Computed values

crystal  space group  system  method  remark  result
alpha-germanium  -  titanium interstitial, at the measured lattice, charge +1, spin 3/2, about Td symmetry, nucleus: Ge with 4 Ge at 2.44 to 2.45 Å, 4.71 Å from the atom with the most spin, mean of 12 alike  HSE06  -  atomic spin population (Voronoi partitioning) 0.004 electrons; p-orbital spin population in the atom's PAW sphere -0.002 electrons; d-projected spin magnetization within the atom's PAW sphere 0.001 electrons
3C-carborundum  -  magnesium-for-silicon substitution, 3C polytype, charge 0, spin 1, about C3v symmetry, nucleus: Si with 4 C at 1.84 to 1.89 Å, 1.84 Å from the atom with the most spin, mean of 3 alike  PBEsol on HSE06 geometries  -  atomic spin population (Voronoi partitioning) 0.004 electrons
monoclinic hafnium(IV) oxide  P2<sub>1</sub>/c, monoclinic  tin-for-hafnium substitution neighboring a lutetium-for-hafnium substitution, charge 0, spin 1/2, about C1 symmetry, nucleus: Hf with 7 O at 2.03 to 2.21 Å, 2.21 Å from the atom with the most spin  PBEsol on HSE06 geometries  -  atomic spin population (Voronoi partitioning) -0.004 electrons
HfZrO4  Pc  Ta on Hf's site next to Y on Zr's site, polar orthorhombic phase, Hf and Zr in alternate (001) planes, charge +1, spin 1/2, about C1 symmetry, nucleus: Y with 8 O at 2.19 to 3.02 Å, part of the defect, 2.38 Å from the atom with the most spin  DD-PBE0 on HSE06 geometries  a lower, rearranged state exists  atomic spin population (Voronoi partitioning) -0.002 electrons
hexagonal lanthanum sesquioxide  P-3m1, trigonal  iron-for-lanthanum substitution, charge +1, spin 3, about Cs symmetry, nucleus: La with 7 O at 2.31 to 2.68 Å, 5.97 Å from the atom with the most spin  HSE06  -  atomic spin population (Voronoi partitioning) 0.012 electrons; s-projected spin magnetization within the atom's PAW sphere 0.001 electrons; p-orbital spin population in the atom's PAW sphere 0.010 electrons; d-projected spin magnetization within the atom's PAW sphere -0.002 electrons; N<sub>f</sub>↑ − N<sub>f</sub>↓ in the atom's PAW sphere 0.003 electrons
diamond cubic elemental silicon  -  vanadium interstitial neighboring a substitutional gold dopant, charge +2, spin 1, about C2v symmetry, nucleus: Si with 4 Si at 2.35 to 2.42 Å and 1 V at 2.77 Å, 2.77 Å from the atom with the most spin, mean of 4 alike  DD-PBE0 on HSE06 geometries  -  atomic spin population (Voronoi partitioning) 0.053 electrons
zircon-type hafnium(IV) silicate  -  fluorine-for-oxygen substitution neighboring a boron-for-silicon substitution, charge -1, spin 1/2, about Cs symmetry, nucleus: Si with 4 O at 1.65 to 1.70 Å, 2.55 Å from the atom with the most spin  r²SCAN on HSE06 geometries  this charge is never the stable one  atomic spin population (Voronoi partitioning) 0.150 electrons
β-gallium sesquioxide  C2/m, monoclinic  zinc-for-gallium substitution neighboring a hafnium-for-gallium substitution, charge +1, spin 1/2, on the Ga site with 4 O at a mean 1.84 Å and the Ga site with 6 O at a mean 2.00 Å, about C1 symmetry, nucleus: Ga with 4 O at 1.82 to 1.87 Å, 3.19 Å from the atom with the most spin  PBEsol on HSE06 geometries  -  atomic spin population (Voronoi partitioning) -0.002 electrons
ZrSiO4  I41/amd  La on Zr's site next to N on O's site, charge +1, spin 1/2, about C1 symmetry, nucleus: Si with 3 O at 1.59 to 1.60 Å and 1 N at 1.81 Å, 1.81 Å from the atom with the most spin  HSE06  a lower, rearranged state exists  atomic spin population (Voronoi partitioning) 0.004 electrons; s-projected spin magnetization within the atom's PAW sphere -0.001 electrons; p-orbital spin population in the atom's PAW sphere 0.001 electrons; d-projected spin magnetization within the atom's PAW sphere 0.005 electrons
cubic gallium monophosphide  -  gallium-on-phosphorus antisite defect, charge 0, spin 1, about C3v symmetry, nucleus: Ga with 4 Ga at 2.35 to 2.50 Å, part of the defect and with the most spin  HSE06  the ground state is unsure  atomic spin population (Voronoi partitioning) 0.547 electrons; s-projected spin magnetization within the atom's PAW sphere -0.002 electrons; p-orbital spin population in the atom's PAW sphere 0.467 electrons; d-projected spin magnetization within the atom's PAW sphere 0.025 electrons
α-quartz silicon(IV) oxide  -  sodium interstitial neighboring a tin-for-silicon substitution, charge 0, spin 1/2, about C1 symmetry, nucleus: Sn with 4 O at 1.99 to 2.05 Å, part of the defect and with the most spin  r²SCAN on HSE06 geometries  -  atomic spin population (Voronoi partitioning) 0.491 electrons
cubic indium monophosphide  F-43m, cubic  indium vacancy neighboring an oxygen-for-phosphorus substitution, charge -1, spin 1/2, about Cs symmetry, nucleus: In with 4 P at 2.55 to 2.57 Å, 2.55 Å from the atom with the most spin  PBEsol on HSE06 geometries  -  atomic spin population (Voronoi partitioning) 0.004 electrons
monoclinic zirconium(IV) oxide  P2<sub>1</sub>/c, monoclinic  fluorine-for-oxygen substitution neighboring a fluorine-for-oxygen substitution, charge +1, spin 1/2, on the O site with 3 Zr at a mean 2.09 Å and the O site with 3 Zr at a mean 2.09 Å, about C1 symmetry, nucleus: F with 3 Zr at 2.15 to 2.29 Å, part of the defect, 2.21 Å from the atom with the most spin  r²SCAN on HSE06 geometries  -  atomic spin population (Voronoi partitioning) 0.041 electrons
rutile tin(IV) oxide  -  gallium-for-tin substitution neighboring a fluorine-for-oxygen substitution, charge +1, spin 1/2, about Cs symmetry, nucleus: Sn with 6 O at 2.01 to 2.20 Å, 2.2 Å from the atom with the most spin  DD-PBE0 on HSE06 geometries  -  atomic spin population (Voronoi partitioning) -0.006 electrons
ZB gallium monoarsenide  -  sulfur-for-arsenic substitution neighboring a gallium-on-arsenic antisite defect, charge 0, spin 1/2, about C1 symmetry, nucleus: As with 4 Ga at 2.45 to 2.49 Å, 3.94 Å from the atom with the most spin  DD-PBE0 on HSE06 geometries  sensitive to the k-mesh  atomic spin population (Voronoi partitioning) 0.063 electrons
zinc-blende Si<sub>0.5</sub>Ge<sub>0.5</sub>  F-43m, cubic  tantalum-for-silicon substitution, an ordered alloy, charge -1, spin 1, about Td symmetry, nucleus: Si with 4 Ge at 2.39 to 2.40 Å, 7.87 Å from the atom with the most spin, mean of 12 alike  PBEsol on HSE06 geometries  -  atomic spin population (Voronoi partitioning) 0.003 electrons
beta-trisilicon tetranitride  -  osmium-for-silicon substitution, charge +2, spin 1, about Cs symmetry, nucleus: Si with 4 N at 1.71 to 1.76 Å, 3.02 Å from the atom with the most spin, mean of 2 alike  HSE06  the ground state is unsure  atomic spin population (Voronoi partitioning) 0.011 electrons; s-projected spin magnetization within the atom's PAW sphere 0.001 electrons; p-orbital spin population in the atom's PAW sphere 0.004 electrons; d-projected spin magnetization within the atom's PAW sphere 0.003 electrons
corundum (aluminum(III) oxide)  -  zirconium-for-aluminum substitution neighboring a nitrogen-for-oxygen substitution, charge -1, spin 1/2, about C1 symmetry, nucleus: Zr with 1 N at 2.06 Å and 5 O at 2.07 to 2.22 Å, part of the defect and with the most spin  DD-PBE0 on HSE06 geometries  -  atomic spin population (Voronoi partitioning) 0.696 electrons